La<sub>2</sub>PdGa<sub>2</sub> in C2/m, No. 12 was studied in r2SCAN, where its electrons per atom (filled shells, Ga 4s) equals 1.2, its band centre from the Fermi level (filled shells, Ga 4s) equals -6.09 eV, its electrons per atom (filled shells, Ga 4p) equals 2.2 and its band centre from the Fermi level (filled shells, Ga 4p) equals -1.65 eV.
Within r²SCAN+rVV10, arsenic pentasulfide in Fdd2, No. 43 is found to have an electrons per atom (filled shells, As 4s) of 1.8, a band centre from the valence band top (filled shells, As 4s) of -9.81 eV, an electrons per atom (filled shells, As 4p) of 2.7, an electrons per atom (filled shells, S 3p) of 4.3 and a band centre from the valence band top (filled shells, S 3p) of -2.93 eV.
K<sub>2</sub>Na<sub>2</sub>ThO<sub>4</sub> in C2/m, No. 12 was studied in r2SCAN, where its electrons per atom (filled shells, K 3p) equals 6.0, its band centre from the valence band top (filled shells, K 3p) equals -12.75 eV, its electrons per atom (filled shells, Th 6d) equals 1.5, its band centre from the valence band top (filled shells, Th 6d) equals -1.90 eV, its electrons per atom (filled shells, Th 5f) equals 0.7 and its band centre from the valence band top (filled shells, Th 5f) equals -0.87 eV.
Within r2SCAN, CaNi<sub>2</sub>Zn<sub>3</sub> in P6/mmm, No. 191 is found to have an electrons per atom (filled shells, Ni 3d) of 9.1, a band centre from the Fermi level (filled shells, Ni 3d) of -1.69 eV, an electrons per atom (filled shells, Zn 3d) of 10 and a band centre from the Fermi level (filled shells, Zn 3d) of -7.52 eV.
Within r2SCAN, YNiGaGe<sub>2</sub> in Cmmm, No. 65 is found to have an electrons per atom (filled shells, Y 4d) of 2.1, a band centre from the Fermi level (filled shells, Y 4d) of -2.66 eV, an electrons per atom (filled shells, Ni 3d) of 8.9, a band centre from the Fermi level (filled shells, Ni 3d) of -2.17 eV, an electrons per atom (filled shells, Ga 4s) of 1.1 and a band centre from the Fermi level (filled shells, Ga 4s) of -6.29 eV.
Ag<sub>5</sub>Sn<sub>3</sub> in Cmcm, No. 63 was studied in r2SCAN, where its electrons per atom (filled shells, Ag 4d) equals 9.8, its band centre from the Fermi level (filled shells, Ag 4d) equals -5.11 eV, its electrons per atom (filled shells, Sn 5s) equals 1.7, its band centre from the Fermi level (filled shells, Sn 5s) equals -6.98 eV, its electrons per atom (filled shells, Sn 5p) equals 2.8 and its band centre from the Fermi level (filled shells, Sn 5p) equals -3.09 eV.
Within r²SCAN+rVV10, Y<sub>2</sub>AtCl<sub>2</sub> in C2/m, No. 12 is found to have an electrons per atom (filled shells, Y 4d) of 1.8, a band centre from the valence band top (filled shells, Y 4d) of -2.18 eV, an electrons per atom (filled shells, At 6p) of 5.2, a band centre from the valence band top (filled shells, At 6p) of -3.35 eV, an electrons per atom (filled shells, Cl 3p) of 5.4 and a band centre from the valence band top (filled shells, Cl 3p) of -5.93 eV.
C<sub>7</sub>H<sub>7</sub>N<sub>3</sub>O<sub>6</sub> in P-1, No. 2 was studied in r²SCAN+rVV10, where its electrons per atom (filled shells, N 2p) equals 3.1 and its band centre from the valence band top (filled shells, N 2p) equals -6.41 eV.